We ran hybrid DFT (HSE06) on PdAu (Pmma, no. 51) and found that its mean density of states in a window of roughly ±0.4 eV centred on EF is 0.445 states/eV per atom. When the (10-10) AlGeO3 surface (P-31m, no. 162) (film thickness 4.2 Å) is calculated with hybrid DFT (HSE06), the ionization energy is 7.42 eV. When the (010) surface of AgCuO2 (P21/c) (6.5 Å film) is calculated with DFT-PBEsol, the electron affinity (EA) is 5.24 eV. We ran HISS on SrZnOTe (Cmc21, no. 36) and found that its calculated band gap Eg is 3.19 eV. We ran DFT-PBEsol on the (10-10) Rb2KRhCl6 surface (P-3m1, no. 164) (film thickness 12.1 Å) and found that its surface energy γ is 0.09 J/m2. When a Fe substitutional on Pt (next to 8 Pt and 4 Y) in YMnPt6 (P4/mmm, no. 123) (1 of 24 replaced) is calculated with PBEsol+DMFT, the largest screened d-shell local moment in the paramagnetic phase is 4.071 Bohr magnetons and the max. instantaneous d moment is 4.160 Bohr magnetons. When a Hf substitutional on Zr in Ba3Zr2TaO9 (P-3m1, no. 164) (1 of 4 replaced) is calculated with r²SCAN+SOC, the substitutional energy is -0.15 eV. We ran DFT (r2SCAN) on Fe substituting for Bi in Bi2O2Se (I4/mmm) (1 in 10) and found that its calculated widest DOS gap near the Fermi level EF is 0.408 eV and its calculated energy gap between occupied and unoccupied states is 0.408 eV.